First-principles data

Q: What does r²SCAN+rVV10 give for the band of the bend of OH bonded to Si (mixed with the Si-O stretch of OH bonded to Si; motion of the slab's own bonds; one mode per cell) at the reacting site after the step O-H* + SiCl4 → O-SiCl3* + HCl on amorphous SiO2 with 4.1 OH/nm² (simulation cell of 1.5 nm²) (remark: one small patch, and a learned potential made the glass; the product may have lower forms; less sure, as it couples to atoms that were held)?
A: The participation of the named motion in the band is 42 %.

Task: estimate the r²SCAN+rVV10 result for the band of the bend of H bonded to two Si (mixed with the bend of SiH bonded to two Si; the higher in wavenumber of 2 such; one mode per cell) at the reacting site after the step H* + H* → H2(g) (with both atoms from the first of two neighbouring top atoms that aren't dimerised (SiH-H and SiH-H); each site atom also has an outer H) on H-passivated Si(001)-2×1 (simulation cell of 2.4 nm²) (remark: the product may have lower forms).
Answer: participation of the named motion in the band 64 %